Calculated properties

4H-SiC, C vacancy paired with P on the Si site, on the hexagonal site of Si and the quasi-cubic site of C, magnetic moment 0 μB at charge +3 and 1 μB at charge +2, metastable configuration at charge +2; hybrid DFT (HSE06) (remark: the pair isn't bound at some charges); transition level above valence band (+3/+2): 0.65 eV; transition level below conduction band (+3/+2): 2.50 eV
rock-salt PbSe, Ru on the Pb site; r2SCAN+rVV10 with HSE06 band edges (remark: spin-orbit coupling matters here, and is left out; less sure for a partly filled d or f shell; a charge may not be stable; this method missed its lab check); transition level above valence band (+3/+2): 0.02 eV; transition level below conduction band (+3/+2): 0.70 eV; transition level above valence band (+2/+1): 0.17 eV; transition level below conduction band (+2/+1): 0.55 eV
As on Se's site in free-standing monolayer GaSe; r2SCAN+rVV10 (remark: such values missed their lab check); transition level above valence band (+1/0): -0.10 eV; transition level below conduction band (+1/0): 2.69 eV; transition level relative to the vacuum level (+1/0): -6.18 eV; transition level above valence band (0/-1): 0.93 eV; transition level below conduction band (0/-1): 1.66 eV; transition level relative to the vacuum level (0/-1): -5.16 eV
rhombohedral AlLaO3 in R-3c, Pd on the Al site; r2SCAN with HSE06 band edges (remark: less sure for a partly filled d or f shell; r2SCAN misplaces the host's 4f levels; the host's gap may be too narrow); transition level above valence band (+1/0): 2.86 eV; transition level below conduction band (+1/0): 2.46 eV; transition level above valence band (0/-1): 3.16 eV; transition level below conduction band (0/-1): 2.16 eV; transition level above valence band (-1/-3): 4.23 eV; transition level below conduction band (-1/-3): 1.09 eV
rutile GeO2 in P42/mnm, Au on Ge's site, in its lowest form at each charge; hybrid DFT (HSE06) (remark: not checked against measurements); transition level above valence band (+1/0): 1.94 eV; pressure coefficient of the transition level's height above the valence band (+1/0): 27 meV/GPa; pressure coefficient of the transition level's depth below the conduction band (+1/0): 26 meV/GPa
MgO in Fm-3m, C on O's site; G₀W₀@r2SCAN + r2SCAN relaxation energies (remark: a charge may not be stable; an unsure finite-size correction; the carriers may be the host's own; the host's gap may be too narrow; not converged with the cell's size; not checked against measurements); transition level above valence band (+6/+4): 0.51 eV
beta-Si3N4 in P6_3/m, N vacancy paired with Ti on the Si site, N site in a shell of 3 Si, mean radius 1.74 Å, charge states -2 and -3 with net moments of 1 μB and 2 μB respectively; DFT (r2SCAN) (remark: the spin is unsure; this method missed its lab check); transition level above valence band (-2/-3): 4.89 eV; transition level below conduction band (-2/-3): 0.10 eV
cristobalite-like GeSe2 in I-42d, Cu on the Ge site; DD-RSH-CAM (remark: less sure for a partly filled d or f shell; a charge may not be stable; this method missed its lab check); transition level above valence band (+3/+2): 0.30 eV; transition level below conduction band (+3/+2): 2.56 eV
monoclinic ZnGaInO4 in P2/m, Zn vacancy paired with Al on the Ga site, cation-ordered structure, total magnetic moment 1 μB for q = +1 and 0 μB for q = 0; HISS (remark: one charge is never the lowest (negative U); this method missed its lab check); transition level above valence band (+1/0): 1.83 eV; transition level below conduction band (+1/0): 2.21 eV
excess Mo atom in non-crystalline ZrO2, cell average, taking the minimum-energy configuration from each cell; HSE06 on r2SCAN geometries (remark: not checked against measurements; a learned potential made the glass; this method may prefer other sites); transition level above valence band (+6/+5): 1.69 eV
excess In atom in non-crystalline HfO2, cell average, taking the minimum-energy configuration from each cell; PBEsol on r2SCAN geometries (remark: not checked against measurements; a learned potential made the glass); transition level above valence band (+3/+1): 2.11 eV
cubic InP in F-43m, Ag on the In site, spin magnetic moments of 2 and 1 μB in charge states 0 and -1, respectively; DFT (r2SCAN) (remark: this method missed its lab check); transition level above valence band (0/-1): 0.25 eV; transition level below conduction band (0/-1): 0.78 eV
extra Mo atom in amorphous sp²-bonded BN, cell average, taking the minimum-energy configuration from each cell; DD-PBE0 on r2SCAN geometries (remark: not checked against measurements; the glass is a bond-switching model; the guest binds to a flaw of the glass in some cells; inside a band); transition level above valence band (+3/+2): -0.23 eV
bixbyite In2O3 in Ia-3, interstitial H atom paired with N on the O site, total magnetization (μB): 0 for q = +2, 1 for q = +1, metastable minimum for q = +2; HISS (remark: one charge is never the lowest (negative U); this method missed its lab check); transition level above valence band (+2/+1): 1.53 eV; transition level below conduction band (+2/+1): 2.02 eV
cubic ordered Ga0.25Al0.75P in P-43m, Hf on the Al site, ordered alloy; hybrid DFT (HSE06) (remark: spin-orbit coupling matters here, and is left out; less sure for a partly filled d or f shell; this method missed its lab check); transition level above valence band (+1/0): 1.84 eV; transition level below conduction band (+1/0): 0.47 eV
m-HfO2, Y on the Hf site paired with Nb on the Hf site, lowest-energy configuration for each charge state; hybrid DFT (HSE06) (remark: not checked against measurements); transition level above valence band (+1/0): 0.30 eV; pressure coefficient of the transition level's height above the valence band (+1/0): -2 meV/GPa; pressure coefficient of the transition level's depth below the conduction band (+1/0): 2 meV/GPa
alpha-Al2O3, La on the Al site, spin magnetic moments of 2 and 1 μB in charge states +2 and +1, respectively; DFT (r2SCAN) (remark: one charge would lose its carrier to a band; this method missed its lab check); transition level above valence band (+2/+1): -0.14 eV; transition level below conduction band (+2/+1): 7.29 eV
cubic ordered In0.25Al0.75As in P-43m, interstitial W atom, ordered alloy; G₀W₀@r2SCAN + r2SCAN relaxation energies (remark: a lower state may be missing; spin-orbit coupling matters here, and is left out; less sure for a partly filled d or f shell; not converged with the cell's size; not checked against measurements); transition level above valence band (+1/0): 1.18 eV
m-ZrO2, Sr on the Zr site paired with Nb on the Zr site, lowest-energy configuration for each charge state; DD-r2SCAN (remark: its two charges lie on unlike sites or axes; not checked against measurements); transition level above valence band (-1/-2): 4.58 eV; pressure coefficient of the transition level's height above the valence band (-1/-2): 14 meV/GPa; pressure coefficient of the transition level's depth below the conduction band (-1/-2): -12 meV/GPa
diamond cubic Si, substitutional O atom, spin magnetic moments of 0 and 1 μB in charge states 0 and -1, respectively; DFT (r2SCAN) (remark: it has rearranged away from the named sites; this method missed its lab check); transition level above valence band (0/-1): 0.62 eV; transition level below conduction band (0/-1): 0.15 eV; vs experimental value: Si (Fd-3m): defect level above the valence band = 0.41 eV (for O, acceptor, deep level), defect level below the conduction band = 0.16 eV (for O, acceptor (-/0), off-centre substitutional site)
tetragonal HfSiO4 in I4_1/amd, Si-on-Hf antisite defect, spin magnetic moments of 2 and 1 μB in charge states +2 and +1, respectively; hybrid DFT (HSE06) (remark: the same atoms are lower as another defect); transition level above valence band (+2/+1): 0.39 eV; transition level below conduction band (+2/+1): 6.85 eV
wurtzite GaN in P6_3mc, N self-interstitial paired with Ge on the Ga site, lowest-energy configuration for each charge state; hybrid DFT (HSE06) (remark: the pair may not be bound; not checked against measurements); transition level above valence band (+2/+1): 1.14 eV; pressure coefficient of the transition level's height above the valence band (+2/+1): -11 meV/GPa; pressure coefficient of the transition level's depth below the conduction band (+2/+1): 49 meV/GPa
zinc-blende GaAs in F-43m, interstitial H atom paired with a Ga-on-As antisite defect, lowest-energy configuration for each charge state; hybrid DFT (HSE06) (remark: the spin is unsure); transition level above valence band (+1/0): 0.21 eV; pressure coefficient of the transition level's height above the valence band (+1/0): -24 meV/GPa; pressure coefficient of the transition level's depth below the conduction band (+1/0): 142 meV/GPa
alpha-As2Se3, Pd on the As site, Wyckoff position 4e, coordinated by 3 Se at 2.42 Å on average; r2SCAN+rVV10 with HSE06 band edges (remark: less sure for a partly filled d or f shell); transition level above valence band (+1/0): 0.38 eV; transition level below conduction band (+1/0): 1.62 eV; transition level above valence band (0/-1): 1.06 eV; transition level below conduction band (0/-1): 0.93 eV; transition level above valence band (-1/-3): 1.69 eV; transition level below conduction band (-1/-3): 0.31 eV
cubic ordered Ga0.875Al0.125As in F-43m, interstitial B atom, ordered alloy; hybrid DFT (HSE06) (remark: a lower state may be missing; spin-orbit coupling matters here, and is left out; this method missed its lab check); transition level above valence band (+1/-1): 1.14 eV; transition level below conduction band (+1/-1): 0.34 eV
GaAlSb2 in P-4m2, Cu on Ga's site, an ordered alloy; hybrid DFT (HSE06) (remark: spin-orbit coupling matters here, and is left out; may be too deep; less sure for a partly filled d or f shell; this method missed its lab check); transition level above valence band (-1/-2): 0.47 eV; transition level below conduction band (-1/-2): 0.62 eV
ordered Hf0.5Zr0.5O2 in Pc, Ti on the Hf site paired with Ga on the Hf site, ordered phase of the alloy, minimum-energy defect configuration at each q; hybrid DFT (HSE06) (remark: the pair may not be bound; not checked against measurements); transition level above valence band (-2/-3): 5.22 eV; pressure coefficient of the transition level's height above the valence band (-2/-3): 28 meV/GPa; pressure coefficient of the transition level's depth below the conduction band (-2/-3): -17 meV/GPa